DFT results

crystal	symmetry	case	theory	remark	formation energy from the elements [eV atom⁻¹]
monoclinic ZrTa2C3	C2/m	-	LDA	doubtful: it includes the strain energy of another functional's geometry	-0.78
monoclinic ScLuAl2O6	P2_1/c	-	SevenNet-l3i5 (machine-learned potential)	-	-3.12
HfZr2TiO8	P2	P2 order with 75% unlike pairs	r²SCAN	-	-3.68
NbRh6Ge6	P6/mmm	-	LDA	doubtful: it includes the strain energy of another functional's geometry	-0.38
hexagonal NbTa2CN2	P-6m2	-	AM05	-	-1.12
rhombohedral SnSeTe	R3m	-	rev-vdW-DF2	-	-0.08
orthorhombic Au3Cu3Sn2	Amm2	-	PET-OMat-S (machine-learned potential)	-	-0.02
PbZnSSe	P3m1	-	GGA-PBEsol	-	-0.47
hexagonal Ta2RuN3	P-6	-	LDA	-	-0.74
TiWCo3Al3	R-3m	-	MACE-MPA-0 (machine-learned potential)	-	-0.18
tetragonal In2MnF4	I4/mmm	-	r2SCAN+rVV10	-	-2.20
BaZrPb2O7	Imma	-	GGA-PBE	doubtful: it includes the strain energy of another functional's geometry	-1.81
Cu2CoO2F	P-3m1	-	PBE+U	-	-1.01
cubic Li2AgSn	F-43m	-	r²SCAN	-	-0.38
orthorhombic ScPb2TaO6	Pmm2	-	GGA-PBEsol	-	-2.43
trigonal Hf10MnSn7	P-31m	-	GGA-PBE	-	-0.35
orthorhombic CdMnTe2	Pmn2_1	-	r²SCAN	not the ground state; doubtful: it includes the strain energy of another functional's geometry	-0.57
trigonal Ga3Al5N8	P3m1	P3m1 ordering, 25% unlike pairs	GGA-PBEsol	-	-1.18
tetragonal HfSnO4	P4/mmm	-	GGA-PBEsol	-	-2.55
orthorhombic LiAlNb2O6	Pmm2	-	GGA-PBEsol	-	-2.45
orthorhombic In4NAs3	Amm2	-	PET-OMAD-S (machine-learned potential)	-	-0.01
monoclinic HgZn5S6	Pm	-	r²SCAN	-	-0.84
orthorhombic CoNiGeSi	Pmm2	-	AM05	-	-0.39
rhombohedral Hg5SSe2Te2	R3m	-	PET-OMAD-S (machine-learned potential)	-	-0.15